Task: estimate the mBEEF result for Nb8Mn3Fe5 [Pm-3m] (remark: doubtful: it includes the strain energy of another functional's geometry).
Answer: energy of mixing from NbMn and NbFe in the Pm-3m structure 14.08 meV/atom

Q: What does SevenNet-l3i5 (machine-learned potential) give for Nb8Mn5Fe3 intermetallic [Pm-3m, cubic]?
A: The energy of mixing from NbMn and NbFe in the Pm-3m structure is -6.818 meV/atom, the Poisson's ratio (Hill average) is 0.409, the longitudinal speed of sound in a polycrystal is 5.284 km/s, the transverse speed of sound in a polycrystal is 2.074 km/s and the elastic Debye temperature is 287.8 K.